First-principles data

We ran PET-OMat-S (machine-learned potential) on the (001) Pt3Sn4 surface (#12) (10.8 Å film) and found that its surface energy per unit area is 0.70 J/m2.
We ran r2SCAN meta-GGA on the (100) BaMnCoP2 surface (#119) (5.7 Å film) (remark: doubtful) and found that its surface energy per unit area is 1.09 J/m2.
We ran DFT (PBEsol) on the (11-20) HgAsP surface (#160) (20.3 Å film) (remark: doubtful: the cells may differ in a second way, such as a distortion that only some of them made, so their differences needn't come from the stated change) and found that its surface energy per unit area is 0.58 J/m2.
We ran r2SCAN+SOC on the (10-10) surface of HfPo (P63/mmc) (6.4 Å film) (remark: doubtful: it includes the strain energy of another functional's geometry) and found that its surface energy per unit area is -0.03 J/m2.
We ran MACE-MPA-0 (machine-learned potential) on the (100) Ti2Ta2Zn surface (#69) (6.9 Å film) and found that its surface energy per unit area is 1.92 J/m2.
When the (010) Zr3S surface (#63) (5.0 Å film) is calculated with DFT (PBEsol), the surface energy per unit area is 1.85 J/m2.
When the (100) Ti2ZnSn surface (#139) (8.0 Å film) is calculated with rVV10 (remark: doubtful: it includes the strain energy of another functional's geometry), the surface energy per unit area is 1.46 J/m2.
When the (010) surface of FeCo5 (Cmmm) (5.3 Å film) is calculated with MEAM (force field), the surface energy per unit area is 2.39 J/m2.
When the (001) surface of Sc3Cu (Pnma) (9.0 Å film) is calculated with HISS (remark: doubtful: it includes the strain energy of another functional's geometry), the surface energy per unit area is 1.79 J/m2.
When the (001) surface of AgAl (Pmmn) (9.4 Å film) is calculated with r2SCAN meta-GGA, the surface energy per unit area is 1.44 J/m2.
When the (11-20) W2MoCrN4 surface (#187) (7.0 Å film) is calculated with HSE06 hybrid DFT (remark: doubtful: it includes the strain energy of another functional's geometry), the surface energy per unit area is 2.35 J/m2.
We ran DFT (PBEsol) on the (10-10) AgMnSe2 surface (#164) (6.5 Å film) and found that its surface energy per unit area is 0.39 J/m2.
When the (100) PtPd3Ni4 surface (#139) (3.8 Å film) is calculated with r2SCAN meta-GGA, the surface energy per unit area is 1.94 J/m2.
When the (001) Pt8PdAl2 surface (#12) (11.9 Å film) is calculated with r2SCAN+SOC, the surface energy per unit area is 1.95 J/m2.
When the (101) surface of RuAl2 (I4/mmm) (11.7 Å film) is calculated with DFT-LDA (remark: doubtful: it includes the strain energy of another functional's geometry), the surface energy per unit area is 2.54 J/m2.
When the (010) Na2PtS2 surface (#71) (6.6 Å film) is calculated with r2SCAN+D3(BJ)-ATM, the surface energy per unit area is 0.50 J/m2.